Crystal  Case  Functional  Remark  Effective polar optical phonon frequency [cm^-1]
Y/F co-substituted tetragonal Hf0.5Zr0.5O2 of space group P42/nmc, with Y on 12.5% of cation sites and F on 6.25% of anion sites  0 GPa, Hf14Zr14Y4O60F4 quasirandom supercell, single configuration  r2SCAN+rVV10  the tetragonal cell is distorted, and is tetragonal only on average; the cell is held, and may deform if free  200